1. InGaZnO$_{4}$ (amorphous, low density, 5.24 g/cm³), O atom (bonded to 2 In, 1 Ga and 1 Zn; 2.73 Å from the defect) at an O vacancy holding one H (charge -1; as H on metal; the missing O was bonded to 1 In, 2 Ga and 1 Zn; nearest metals Zn at 1.6 Å, In at 2.0 Å, Ga at 2.3 Å, In at 3.2 Å and Ga at 3.4 Å): r2SCAN meta-GGA (remark: not checked against measurements; a learned potential made the glass; it may ionize in a larger cell; metals trap two of the electrons, and in HSE06 such forms are almost never as stable as charge +1; without the cell's charged background, about 0.2 eV higher per unit of positive charge; with the core hole its sign may differ) initial-state contribution to the O 1s binding energy shift from the average over O atoms in the defect-free film 0.12 eV, ΔE$_{B}$(O 1s, initial state) with respect to the same site in the defect-free cell 0.15 eV